compound; symmetry; case; theory; atomic volume [Å³ per atom]
ordered Ti1.5Hf1.5V; No. 71; 8 GPa; PET-OMAD-S (machine-learned potential); 16
BeZn2SeTe2; No. 44; -; SevenNet-0+D3(BJ) (machine-learned potential); 24
Fe3Si2; R-3m; -0.75% biaxial strain in the (0001) plane; PBEsol; 12
Ti4HfSiN2; No. 187; -; HSE06; 13